DFT results

Experimentally, HfTiO4 (Pbcn) has a density of 7.21 g/cm³. HfTiO4 (P-1) was studied in HSE06, where its theoretical minimum direct band gap equals 5.10 eV, its crystal density equals 7.43 g cm⁻³ and its signed distance to the hull of all other phases (positive above) equals 26 meV/atom.
GeTeO4 (P21/m) was studied in HSE06, where its theoretical minimum direct band gap equals 5.08 eV.